[r2SCAN+rVV10 with HSE06 band edges] A15 Nb3Te(110)/ferroelectric orthorhombic ZrO2(110) (remark: this method failed a lab check: a barrier's change between two metals on one substrate): n-SBH = 1.21 eV, p-SBH = 4.29 eV
[r2SCAN+rVV10 with HSE06 band edges] monolayer ZrSe3 on VS2 (remark: this method failed a lab check: a barrier's change between two contacts, against spectra): n-SBH = 0.964 eV, p-SBH = 0.260 eV
[r2SCAN] Na/BAs(110): specific interfacial energy = -0.144 J/m²
[r2SCAN] Zr3Ti on top of HfO2 (remark: a learned potential made the glass; this method failed a lab check: effective work function on HfO₂): Φ_m,eff = 3.56 eV